DFT results

According to DFT (PBEsol), perovskite BaTiO3 with 1 Sr for Ba and 1 Hf for Ti in 8 formula units (one quasi-random cell, stress-free, space group R3m, pseudocubic axes a ≤ b ≤ c) (remark: not checked against measurements; the cell is polar, so this may be a frozen ferroelectric's response; includes local shifts around the defects) has a polarization estimated from nominal ionic charges of 20.9 μC cm⁻². According to DFT (PBEsol), Ce-substituted perovskite CaTiO₃ (1 Ce on Ti sites per 8 formula units) (stress-relaxed, space-group P1, pseudocubic cell edges a ≤ b ≤ c) (remark: not checked against measurements; the cell is polar, so this may be a frozen ferroelectric's response; includes local shifts around the defects) has a polarization estimated from nominal ionic charges of 14.2 μC cm⁻².